Calculated properties

According to DFT-r2SCAN, MgZr$_{4}$SnC$_{2}$ (P$\bar{6}$m2, No. 187) has an imaginary part of the interband dielectric function at 3 eV of 11 and an imaginary part of the interband dielectric function at 5 eV of 11. According to DFT-r2SCAN, La3Pt2Ga3 (P-62m) has an imaginary part of the interband dielectric function at 3 eV of 9.1 and an imaginary part of the interband dielectric function at 5 eV of 7.6. At the DFT-r2SCAN level, Y$_{2}$Cu$_{4}$P$_{5}$ (I4/mmm, No. 139) shows an imaginary part of the interband dielectric function at 3 eV of 8.1 and an imaginary part of the interband dielectric function at 5 eV of 9.4. At the DFT-r2SCAN level, CuAu$_{2}$ (C2/m, No. 12) shows an imaginary part of the interband dielectric function at 0.5 eV of 48, an imaginary part of the interband dielectric function at 0.75 eV of 27, an imaginary part of the interband dielectric function at 1 eV of 13, an imaginary part of the interband dielectric function at 1.25 eV of 5.3, an imaginary part of the interband dielectric function at 1.5 eV of 2.9 and an imaginary part of the interband dielectric function at 2 eV of 6.5. At the DFT-r2SCAN level, BaMgGa2Al (I-4m2) shows an imaginary part of the interband dielectric function at 0.5 eV of 31, an imaginary part of the interband dielectric function at 0.75 eV of 28, an imaginary part of the interband dielectric function at 1 eV of 25, an imaginary part of the interband dielectric function at 1.25 eV of 23, an imaginary part of the interband dielectric function at 1.5 eV of 22 and an imaginary part of the interband dielectric function at 2 eV of 22. At the DFT-r2SCAN level, Zr$_{3}$Ir$_{2}$Si$_{3}$ (Cmcm, No. 63) shows an imaginary part of the interband dielectric function at 3 eV of 16 and an imaginary part of the interband dielectric function at 5 eV of 11. At the DFT-r2SCAN level, BaCu13 (Fm-3c) shows an imaginary part of the interband dielectric function at 3 eV of 9.9 and an imaginary part of the interband dielectric function at 5 eV of 3.2. According to DFT-r2SCAN, Sc$_{3}$RuIn$_{3}$Sn$_{2}$ (P$\bar{6}$2m, No. 189) has an imaginary part of the interband dielectric function at 3 eV of 22 and an imaginary part of the interband dielectric function at 5 eV of 9.1. At the DFT-r2SCAN level, LuNi$_{4}$As$_{2}$ (P4$_{2}$/mnm, No. 136) shows an imaginary part of the interband dielectric function at 3 eV of 9.8 and an imaginary part of the interband dielectric function at 5 eV of 8.5. According to DFT-r2SCAN, La$_{3}$Pd$_{2}$AgIn$_{3}$ (P$\bar{6}$2m, No. 189) has an imaginary part of the interband dielectric function at 0.5 eV of 33, an imaginary part of the interband dielectric function at 0.75 eV of 29, an imaginary part of the interband dielectric function at 1 eV of 31, an imaginary part of the interband dielectric function at 1.25 eV of 37, an imaginary part of the interband dielectric function at 1.5 eV of 29 and an imaginary part of the interband dielectric function at 2 eV of 21. According to DFT-r2SCAN, YCo$_{3}$Ga$_{2}$ (P6/mmm, No. 191) has an imaginary part of the interband dielectric function at 3 eV of 12 and an imaginary part of the interband dielectric function at 5 eV of 8.3. According to r2SCAN+rVV10, NbNi$_{2}$Te$_{3}$ (P2$_{1}$/m, No. 11) has an imaginary part of the interband dielectric function at 3 eV of 11 and an imaginary part of the interband dielectric function at 5 eV of 9.6.